monoclinic HfO2 (P21/c), Zr on Hf's site next to a vacancy of O, charge -1, spin 1/2, on the O site with 4 Hf at a mean 2.20 Å, about C1 symmetry, nucleus: Hf with 6 O at 2.05 to 2.25 Å, 3.36 Å from the atom with the most spin | PBEsol on HSE06 geometries (remark: hardly checked against measurements for such a metal; the orbital term is left out, and may be large; the isotropic part lacks core polarization) | isotropic ¹⁷⁷Hf hyperfine coupling a: 29.1 MHz | axial ¹⁷⁷Hf hyperfine coupling b (A∥ = a + 2b): 3.46 MHz